Computed values

Crystal & Symmetry & Theory & Magnetic moment [Bohr magnetons per atom] \\
\hline
MnNaCsCl$_{4}$Br$_{2}$ & I$\bar{4}$m2 & r2SCAN meta-GGA & 0.33 \\